{"formula": "Ge1 S4 Te4 V4", "sg": "F-43m", "xc": "r²SCAN shifted to the HSE06 gap", "long-wavelength index of refraction": 4.07, "high-frequency dielectric constant ε_∞": 16.6, "optical constant n at 589 nm": 3.74, "direct-transition absorption onset at α = 1 × 10⁴ cm⁻¹ [eV]": 0.37, "calculated energy difference ΔE (absorption onset minus band gap) [eV]": 0.10, "direct-transition absorption onset at α = 10 × 10⁴ cm⁻¹ [eV]": 0.79}
{"formula": "Ag1 Ca1 Sr1 Zn1", "sg": "F-43m", "xc": "r2SCAN", "wavelength of the dip in reflectivity [nm]": 560, "reflectivity at the dip wavelength [%]": 33}
{"formula": "Ca2 La7", "sg": "P-31m", "xc": "r2SCAN", "heat of formation [eV atom⁻¹]": 0.0}
{"formula": "wurtzite-stannite Ag2ZnGeS4", "expt.": "Ag2ZnGeS4 (tetragonal, I-42m): band gap = 2.5 eV", "xc": "HSE06", "calculated energy gap [eV]": 1.9}
{"formula": "Co2 N1 Ni1 Pd1", "sg": "P4/mmm", "xc": "r2SCAN", "incompressibility [GPa]": 215}
{"formula": "Cu8 Pd1 Sc3", "sg": "P3m1", "xc": "r2SCAN", "remark": "metallic, and in good metals electrons carry most of the heat", "B/G ratio": 2.55, "longitudinal speed of sound [km/s]": 5.16, "sound velocity v_T (shear mode) [km/s]": 2.62, "Debye sound velocity v_D [km/s]": 2.93, "Debye temperature (Θ_D) [K]": 362, "minimum lattice thermal conductivity κ_min [W/m·K]": 0.99}
{"formula": "Na3LiTe2", "sg": "P-4m2", "xc": "r²SCAN+rVV10", "E_above_hull [meV/atom]": 40, "E_coh per atom [eV atom⁻¹]": 2.77, "density [g/cm3]": 3.10, "ΔH_f (incl. SOC) [eV atom⁻¹]": -1.089}
{"formula": "Na3CeU3Se8", "sg": "R-3m", "xc": "r²SCAN+rVV10", "d_NN(U–Se) [Å]": 2.90, "d_NN(Ce–Se) [Å]": 2.96, "d_NN(Na–Se) [Å]": 3.02}
{"formula": "Na2HPO3·5H2O", "sg": "Pmn21", "xc": "r²SCAN+rVV10", "C44 [GPa]": 17.9, "C55 [GPa]": 7.9, "C66 [GPa]": 9.2}
{"formula": "Y3BiSb2", "sg": "P-3m1", "xc": "r²SCAN+rVV10", "centroid of the occupied Sb 5s PDOS (E_F = 0) [eV]": -9.20, "electron occupation of the 5p subshell per antimony atom": 3.9, "centroid of the occupied Sb 5p PDOS (E_F = 0) [eV]": -2.36}
{"formula": "Ir2 Mg2 Si3", "sg": "C2/m", "xc": "r2SCAN", "incompressibility [GPa]": 144}
{"formula": "Al1 Mg1 Zr3", "sg": "Cmcm", "xc": "r2SCAN", "d_NN(Mg–Al) [Å]": 2.82, "d_NN(Zr–Al) [Å]": 2.85, "minimum Zr–Zr interatomic distance [Å]": 2.91}